Computed values

[r²SCAN+rVV10 shifted to the HSE06 gap] K3MnSc3Se8 (space group R-3m, rhombohedral): calculated absorption onset energy minus bandgap = 0.28 eV, E_onset (direct absorption, α = 10/μm) = 2.36 eV, optical absorption coefficient for vertical transitions at a wavelength of 589 nm = 6.9 per μm, limiting efficiency of a 0.5-micrometre-thick solar cell based on the direct absorption spectrum = 11.4 %
[r²SCAN+U] La3NpO7 (space group P-1, triclinic): E_hull = 0.0 meV per atom, mass density = 7.12 g/cm3